* MoReS2Se2 (Cm), sheet, 1 layer: DFT-r2SCAN density of states within about 0.2 eV of the Fermi level 0.459 states/eV per atom
* (11-20)-oriented hexagonal niobium monosulfide surface (P-6m2), 9.8 Å slab: optB88-vdW density of states within about 0.2 eV of the Fermi level 0.840 states/eV per atom
* RuNbO4 (Cmmm): DFT-PBE density of states within about 0.2 eV of the Fermi level 0.664 states/eV per atom
* rhombohedral tin triphosphide (R-3m): PBE+D3 density of states within about 0.2 eV of the Fermi level 0.228 states/eV per atom
* C49-titanium disilicide: DFT-r2SCAN density of states within about 0.2 eV of the Fermi level 0.248 states/eV per atom
* (010)-oriented monoclinic ordered Hf0.75Zr0.25N surface (C2/m), 8.0 Å slab: DFT-PBEsol density of states within about 0.2 eV of the Fermi level 0.571 states/eV per atom
* (100)-oriented orthorhombic Hf2CSi surface (Imm2), 9.3 Å slab: DFT-PBEsol density of states within about 0.2 eV of the Fermi level 0.718 states/eV per atom
* (10-10)-oriented rhombohedral ordered Ga0.5Al0.5 surface (R-3m), 5.0 Å slab: PBE+D3 (remark: doubtful) density of states within about 0.2 eV of the Fermi level 0.526 states/eV per atom
* (001)-oriented orthorhombic tin surface (Cmce), 12.9 Å slab: DFT-r2SCAN (remark: doubtful) density of states within about 0.2 eV of the Fermi level 0.575 states/eV per atom
* nickel monosilicide, (001)-oriented film, approximately 11 Å thick: DFT (LDA) density of states within about 0.2 eV of the Fermi level 0.405 states/eV per atom
* (001)-oriented tetragonal Fe4Ni surface (I4/mmm), 7.1 Å slab: revPBE density of states within about 0.2 eV of the Fermi level 1.296 states/eV per atom, spin polarisation near the Fermi level -77.71 %, largest spin moment on one atom 3.043 μB
* ScTaC2 (R-3m), (11-20) surface, 4.8 Å film: r²SCAN+SOC density of states within about 0.2 eV of the Fermi level 0.434 states/eV per atom